[DFT (r2SCAN)] HfAgGe2 (space group P4/nmm, no. 129): formation energy per atom = -0.28 eV/atom
[DFT (r2SCAN)] GdNpPO (space group Pmc2_1, no. 26): net spin moment = 0.00 μB per atom
[r2SCAN+U] KLi2NpBr6 (space group R3, no. 146): net spin moment = 0.40 μB per atom
[DFT (r2SCAN)] MgCu2Zn9 (space group P6/mmm, no. 191): V/N = 14.3 A^3/atom
[DFT (r2SCAN)] Li2EuGeO2S2 (space group C2, no. 5): calculated bandgap energy = 0.84 eV
[DFT (r2SCAN)] SrPd4Bi2 (space group P4_2/mnm, no. 136): ρλ product along the least favorable axis = 32.2 ×10⁻¹⁶ Ω m²
[r2SCAN+rVV10] CrUS4 (space group P2/m): opposite-spin valence band edge below the VBM = 0.31 eV, opposite-spin conduction band edge above the CBM = 0.57 eV
[r2SCAN+U+rVV10] WP5O15 (space group P2_1/m, no. 11): Bader volume averaged over W sites = 9.8 Å3, Bader volume averaged over P sites = 3.0 Å3, Bader volume averaged over O sites = 16.6 Å3
[r2SCAN+rVV10] PuICl6 (space group C2/m): m_e* along b = 12 m_e
[hybrid DFT (HSE06)] InOAt (space group Pmmn, no. 59): calculated bandgap energy = 1.00 eV
[r2SCAN + spin-orbit coupling] Rb4ZnH6 (space group Cm): hole-band spin splitting = 5 meV, SOC-induced conduction-band spin splitting = 6 meV
[r2SCAN+U] AcNpHfO6 (space group P-31c, no. 163): Bader volume averaged over Ac sites = 23.2 Å3, Bader volume averaged over Np sites = 15.3 Å3, Bader volume averaged over Hf sites = 10.1 Å3, Bader volume averaged over O sites = 16.1 Å3
[r2SCAN+rVV10] Rb2CeAg2Te4 (space group C2/m): d_NN(Ag–Te) = 2.81 Å, d_NN(Ce–Te) = 3.08 Å, d_NN(Rb–Te) = 3.62 Å
[DFT (r2SCAN)] RhPdPt6 (space group P4/mmm, no. 123): V/N = 15.1 A^3/atom
[r2SCAN+rVV10] Cs3RbHg2Cl8 (space group P-3m1): E_above_hull = 76 meV per atom, cohesive energy per atom = 2.74 eV/atom, density = 3.84 g/cm^3, heat of formation with spin-orbit effects included = -1.662 eV/atom
[r2SCAN+rVV10] α-tetraphosphorus pentasulfide: formation energy per atom = -0.19 eV/atom [experiment: formation enthalpy -72.8 kcal/mol, or -0.351 eV/atom (298 K)]